According to HSE06 (partly with r2SCAN force constants) + T-matrix and Boltzmann transport, Ir substituting for Al in 2H-AlN (defect conc. 1E20/cm3, q = -1, 3 unpaired e⁻, directional avg., excl. free-carrier scattering) (remark: the same calculation in r2SCAN missed its lab check on dopants that give free carriers; the defect's scattering is probably a little low; leaves out scattering by the defect's spin or reorientation) has a κL (300 K, boundary MFP 20 nm) of 28.7 W/(m·K), a κL (300 K, boundary MFP 100 nm) of 59.6 W/(m·K) and a κL (300 K, boundary MFP 1000 nm) of 90.1 W/(m·K). According to HSE06 (partly with r2SCAN force constants) + T-matrix and Boltzmann transport, Pt substituting for Al in α-Al2O3 (space group R-3c, rhombohedral) (1E20 defects/cm3 of charge -3, Pt relaxes away from the ideal site, no phonon scattering by carriers, direction-averaged) (remark: the same calculation in r2SCAN missed its lab check on dopants that give free carriers; may not be converged in the phonon mesh) has a LTC at 300 K with the defect modelled solely by its mass difference ΔM of 26.4 W/(m·K). At the PBEsol (partly with r2SCAN force constants) + T-matrix and Boltzmann transport level, Mo substituting for Si in 4H-SiC (4H polytype, quasi-cubic silicon site, q = +1, 1 unpaired spin, without phonon-carrier scattering, orientation-averaged) (remark: the same calculation in r2SCAN missed its lab check on dopants that give free carriers; the defect's scattering is probably a little low; leaves out scattering by the defect's spin or reorientation; rough, as its electronic state depends on the k-points; the force constants are rough; sensitive to a small gap between the defect's levels) shows a κL at 300 K with 1 × 10¹⁷ defects/cm³ of 421 W/(m·K), a κ_lat(300 K) at a defect concentration of 1×10¹⁸ cm⁻³ of 389 W/(m·K), a 300 K lattice thermal conductivity at a defect density of 1E19 cm-3 of 286 W/(m·K) and a κL at 300 K with 1 × 10²⁰ defects/cm³ of 147 W/(m·K). According to HSE06 (partly with r2SCAN force constants) + T-matrix and Boltzmann transport, Sr substituting for Si in beta-Si3N4 (q = -2, Sr relaxed off-site to a vacancy–interstitial-like geometry, no electron–phonon scattering, defect density 1e20 cm⁻³, isotropic average) (remark: the same calculation in r2SCAN missed its lab check on dopants that give free carriers; the defect's scattering is probably a little low; this method makes the pure crystal's conductivity far too high) has a lattice thermal conductivity κL at 300 K including only the force-constant perturbation of the defect of 77.7 W/(m·K).